Computed values

HSE06 run on diamond cubic elemental silicon (space group Fd-3m), defect pair of substitutional B and interstitial C (B(Si)–C(i)), most favourable atomic arrangement for each defect charge (remark: a charge isn't stable at this strain) finished: change in defect formation energy at -2% biaxial strain in the (001) plane, most favorable orientation, charge state -1, Fermi level at the VBM = -532 meV, change in defect formation energy at +2% biaxial strain in the (001) plane, most favorable orientation, charge state -1, Fermi level at the VBM = -378 meV, formation energy at +1% strain under [110] uniaxial stress relative to the unstrained crystal, charge state -1, energetically most favourable orientation, Fermi level at the valence band maximum = -79 meV